First-principles data

Within r2SCAN+D3(BJ), Cs2 H4 K1 Rb1 in Cmmm is found to have an alloy formation enthalpy from the Cmmm parent compounds Rb3KH4 and Cs3KH4 of 15.04 meV/atom.